r²SCAN gives NbRh (Pmma) a maximum ρλ over the transport axes of 8.42 ×10⁻¹⁶ Ω m².